Computed values

When the insertion SiH2I2(g) + SiF2(g) → SiH2ISiF2I(g) is calculated with ωB97X-D3(BJ), the r_Si–I (broken bond, product geometry) is 3.88 Å, the MBO(Si···I) for the cleaved bond in the product is 0.04, the Si-Si distance (new bond in the product) is 2.32 Å, the Si-Si Mayer bond order (new bond in the product) is 0.91, the r(Si–I) for the bond formed in the product is 2.40 Å and the Si-I Mayer BO (bond formed, product) is 1.21.
When the transition state for the gas-phase ligand-exchange reaction TaH3I2 + SiH4 → TaH4I + SiH3I (singlet reaction channel) is calculated with ωB97X-D3(BJ), the distance between the Si and I atoms of the bond being made is 2.75 Å and the MBO of the forming Si–I bond is 0.63.